Simulation summary

At the r²SCAN level, ZnAs (space group Pbca) shows a mean phonon frequency (Zn) of 130 cm-1 and a mean phonon frequency (As) of 171 cm-1.
At the r²SCAN level, AgSrAs (space group P6_3/mmc, no. 194) shows a mean phonon frequency (Sr) of 104 cm-1, a mean phonon frequency (Ag) of 95 cm-1 and a mean phonon frequency (As) of 137 cm-1.
According to r²SCAN, RhErSr3O6 (space group R-3c, no. 167) has a mean phonon frequency (Sr) of 145 cm-1, a mean phonon frequency (Er) of 153 cm-1, a mean phonon frequency (Rh) of 253 cm-1 and a mean phonon frequency (O) of 393 cm-1.
According to r2SCAN+rVV10, ScPSe2S2 (space group P-1, no. 2) has a mean phonon frequency (Sc) of 198 cm-1, a mean phonon frequency (P) of 390 cm-1, a mean phonon frequency (Se) of 140 cm-1 and a mean phonon frequency (S) of 252 cm-1.
At the r2SCAN+U level, Pt2Co2O7 (space group Fd-3m, no. 227) shows a mean phonon frequency of 371 cm-1, a Debye temperature of the mean phonon frequency of 712 K, a widest phonon gap of 111 cm-1, a zero point energy of 69.1 meV/atom and an isochoric specific heat at 298 K of 0.333 J/(g K).
At the r²SCAN level, lithium hexafluorotitanate (space group P4_2/mnm, no. 136) shows a mean phonon frequency (Li) of 329 cm-1, a mean phonon frequency (Ti) of 360 cm-1 and a mean phonon frequency (F) of 302 cm-1.
At the r2SCAN+rVV10 level, Ca2Sr2Sb2O (space group I4/mmm, no. 139) shows a mean phonon frequency (Sr) of 107 cm-1, a mean phonon frequency (Ca) of 193 cm-1, a mean phonon frequency (Sb) of 103 cm-1 and a mean phonon frequency (O) of 293 cm-1.
At the r²SCAN level, tantalum phosphide (space group I4_1md, no. 109) shows a mean phonon frequency (Ta) of 156 cm-1 and a mean phonon frequency (P) of 359 cm-1.
According to r²SCAN, FeCo5S8 (space group F-43m, no. 216) has a mean phonon frequency of 269 cm-1, a Debye temperature of the mean phonon frequency of 516 K, a widest phonon gap of 0 cm-1, a zero point energy of 50.0 meV/atom and an isochoric specific heat at 298 K of 0.496 J/(g K).
At the r2SCAN+rVV10 level, Sr4P2O (space group Cmce) shows a mean phonon frequency (Sr) of 114 cm-1, a mean phonon frequency (P) of 188 cm-1 and a mean phonon frequency (O) of 324 cm-1.
At the r2SCAN+rVV10 level, RbMgAuSe2 (space group Cmme) shows a mean phonon frequency (Rb) of 61 cm-1, a mean phonon frequency (Mg) of 236 cm-1, a mean phonon frequency (Au) of 68 cm-1 and a mean phonon frequency (Se) of 136 cm-1.
At the r²SCAN level, AlLiSi (space group F-43m, no. 216) shows a mean phonon frequency (Li) of 339 cm-1, a mean phonon frequency (Al) of 263 cm-1 and a mean phonon frequency (Si) of 286 cm-1.
At the r²SCAN level, Ag2CrO4 (space group Pnma) shows a mean phonon frequency (Ag) of 79 cm-1, a mean phonon frequency (Cr) of 418 cm-1 and a mean phonon frequency (O) of 403 cm-1.
According to r²SCAN, BiNa3O3 (space group I-43m, no. 217) has a mean phonon frequency (Na) of 201 cm-1, a mean phonon frequency (Bi) of 113 cm-1 and a mean phonon frequency (O) of 353 cm-1.
At the r2SCAN+rVV10 level, AlBa2LiS4 (space group P2_1/m, no. 11) shows a mean phonon frequency (Li) of 326 cm-1, a mean phonon frequency (Ba) of 86 cm-1, a mean phonon frequency (Al) of 337 cm-1 and a mean phonon frequency (S) of 213 cm-1.
At the r²SCAN level, Ca3SF3 (space group R-3, no. 148) shows a mean phonon frequency (Ca) of 198 cm-1, a mean phonon frequency (S) of 231 cm-1 and a mean phonon frequency (F) of 245 cm-1.